DFT-HSE06 predicts that an Al–vacancy defect pair (Al_Zn–V_In) in InGaZnO4 in P2/m, No. 10 (with its cations ordered, on the In site with 6 O neighbours at a mean 2.19 Å, net spin 2 μB at charge 0 and 1 μB at charge -1) (remark: one charge is never the lowest (negative U); the same atoms are lower as another defect; the spin is unsure; the carrier changes its orbital on the way; from an extrapolated curve; such barriers missed their lab check, and real ones can be far lower) has a classical electron capture barrier at charge 0 from the configuration coordinate diagram of 0.14 eV, a Marcus-theory energy barrier to electron capture, initial charge 0 of 0.22 eV, a classical thermal barrier for hole capture from the 1D configuration-coordinate model, starting charge state -1 of 0.04 eV and a Marcus barrier for hole capture in charge state -1 of 0.04 eV.
DD-r2SCAN gives Ni on Zr's site in monoclinic ZrO2 in P21/c (net spin 2 μB at charge +2 and 1 μB at charge +1, in a metastable form at charge +1) (remark: the same atoms are lower as another defect; a real capture probably passes through an excited state; the carrier changes its orbital on the way; the host also self-traps holes; from an extrapolated curve; such barriers missed their lab check, and real ones can be far lower) a classical thermal barrier for hole capture from the 1D configuration-coordinate model, starting charge state +1 of 0.02 eV and a Marcus barrier for hole capture in charge state +1 of 0.02 eV.
HISS predicts that a La–Zr defect pair (La_Hf–Zr_Hf) in monoclinic HfO2 (net spin 1 μB at charge 0 and 0 μB at charge -1) (remark: such barriers missed their lab check, and real ones can be far lower) has a classical electron capture barrier at charge 0 from the configuration coordinate diagram of 1.51 eV and a Marcus-theory energy barrier to electron capture, initial charge 0 of 2.50 eV.
DD-r2SCAN predicts that a Mo-for-Ti substitution in rutile (TiO2) (net spin 2 μB at charge 0 and 3 μB at charge -1, in a metastable form at charge 0) (remark: the carrier changes its orbital on the way; depends on the cell's size; the host also self-traps holes; from an extrapolated curve; such barriers missed their lab check, and real ones can be far lower) has a classical thermal barrier for hole capture from the 1D configuration-coordinate model, starting charge state -1 of 1.42 eV.
HISS gives a Sc–vacancy defect pair (Sc_Hf–V_O) in HfZrO4 in Pc, No. 7 (on the O site with 2 Hf + 1 Zr neighbours at a mean 2.11 Å, net spin 0 μB at charge +1 and 1 μB at charge 0) (remark: such barriers missed their lab check, and real ones can be far lower) a classical electron capture barrier at charge +1 from the configuration coordinate diagram of 0.09 eV and a Marcus-theory energy barrier to electron capture, initial charge +1 of 0.07 eV.
HISS gives an interstitial N atom in bixbyite In2O3 in Ia-3, No. 206 (net spin 1 μB at charge +2 and 2 μB at charge +1) (remark: one vibration describes it poorly; the carrier changes its orbital on the way; the host also self-traps holes; from an extrapolated curve; such barriers missed their lab check, and real ones can be far lower) a classical thermal barrier for hole capture from the 1D configuration-coordinate model, starting charge state +1 of 0.14 eV and a Marcus barrier for hole capture in charge state +1 of 0.05 eV.
DFT-r2SCAN gives a Sc–C defect pair (Sc_Si–C_i) in 4H-SiC in P63mc, No. 186 (on the quasi-cubic site of Si, net spin 1 μB at charge 0 and 0 μB at charge -1, in a metastable form at charge -1) (remark: from an extrapolated curve; such barriers missed their lab check, and real ones can be far lower) a classical thermal barrier for hole capture from the 1D configuration-coordinate model, starting charge state -1 of 0.77 eV.
HISS predicts that Mg on Ga's site next to a vacancy of Ga in beta-Ga2O3 in C2/m (on the Ga site with 4 O neighbours at a mean 1.84 Å and the Ga site with 6 O neighbours at a mean 2.00 Å, net spin 1 μB at charge +1 and 2 μB at charge 0, in a metastable form at charge +1 and 0) (remark: the same atoms are lower as another defect; may be a broken-symmetry spin state; one charge is never the lowest (negative U); the pair isn't bound at some charges; the carrier's state changes on the way, so the curve is extrapolated; from an extrapolated curve; such barriers missed their lab check, and real ones can be far lower) has a classical electron capture barrier at charge +1 from the configuration coordinate diagram of 0.94 eV.
DFT-r2SCAN predicts that P on S's site in zinc-blende ZnS in F-43m (net spin 1 μB at charge 0 and 0 μB at charge -1) (remark: from an extrapolated curve; such barriers missed their lab check, and real ones can be far lower) has a classical thermal barrier for hole capture from the 1D configuration-coordinate model, starting charge state -1 of 0.06 eV and a Marcus barrier for hole capture in charge state -1 of 0.03 eV.
DFT-r2SCAN predicts that B on Si's site next to P on Si's site in alpha-quartz SiO2 in P3221 (net spin 0 μB at charge 0 and 1 μB at charge -1, in a metastable form at charge 0) (remark: one charge is never the lowest (negative U); from an extrapolated curve; such barriers missed their lab check, and real ones can be far lower) has a classical electron capture barrier at charge 0 from the configuration coordinate diagram of 0.91 eV, a Marcus-theory energy barrier to electron capture, initial charge 0 of 0.82 eV and a Marcus barrier for hole capture in charge state -1 of 0.61 eV.
DFT-r2SCAN predicts that B on Al's site next to a vacancy of N in wurtzite AlN in P63mc (net spin 1 μB at charge -2 and 0 μB at charge -3, in a metastable form at charge -2) (remark: it has rearranged away from the named sites; one charge is never the lowest (negative U); the same atoms are lower as another defect; such barriers missed their lab check, and real ones can be far lower) has a classical electron capture barrier at charge -2 from the configuration coordinate diagram of 0.07 eV and a Marcus-theory energy barrier to electron capture, initial charge -2 of 0.06 eV.
HISS gives a B–vacancy defect pair (B_C–V_C) in diamond (C) (net spin 1 μB at charge -2 and 0 μB at charge -3) (remark: the pair isn't bound at some charges; an unsure charge correction; such barriers missed their lab check, and real ones can be far lower) a classical electron capture barrier at charge -2 from the configuration coordinate diagram of 0.09 eV and a Marcus-theory energy barrier to electron capture, initial charge -2 of 0.05 eV.
HISS predicts that an As-for-O substitution in ZnO (net spin 0 μB at charge +3 and 1 μB at charge +2) (remark: it has rearranged away from the named sites; the same atoms are lower as another defect; a lower electronic state was found; one charge is never the lowest (negative U); one vibration describes it poorly; from an extrapolated curve; such barriers missed their lab check, and real ones can be far lower) has a classical electron capture barrier at charge +3 from the configuration coordinate diagram of 0.09 eV, a Marcus-theory energy barrier to electron capture, initial charge +3 of 0.02 eV and a Marcus barrier for hole capture in charge state +2 of 0.01 eV.
DFT-HSE06 gives Co on La's site in hexagonal La2O3 in P-3m1 (net spin 4 μB at charge 0 and 3 μB at charge -1) (remark: the host also self-traps holes; from an extrapolated curve; such barriers missed their lab check, and real ones can be far lower) a classical thermal barrier for hole capture from the 1D configuration-coordinate model, starting charge state -1 of 0.13 eV.
DFT-HSE06 gives an Y-site vacancy in cubic Y2O3 in Ia-3, No. 206 (on the Y site with 6 O neighbours at a mean 2.28 Å, net spin 2 μB at charge +1 and 1 μB at charge 0) (remark: the carrier moves to other atoms on the way, and a lower barrier may exist; the host also self-traps holes; such barriers missed their lab check, and real ones can be far lower) a classical thermal barrier for hole capture from the 1D configuration-coordinate model, starting charge state 0 of 0.00 eV and a Marcus barrier for hole capture in charge state 0 of 0.01 eV.
DD-r2SCAN gives a C–H defect pair (C_N–H_i) in β-Si3N4 (on the N site with 3 Si neighbours at a mean 1.73 Å, net spin 0 μB at charge +2 and 1 μB at charge +1, in a metastable form at charge +1) (remark: a lower electronic state was found; one charge is never the lowest (negative U); the pair isn't bound at some charges; one vibration describes it poorly; such barriers missed their lab check, and real ones can be far lower) a classical thermal barrier for hole capture from the 1D configuration-coordinate model, starting charge state +1 of 0.25 eV.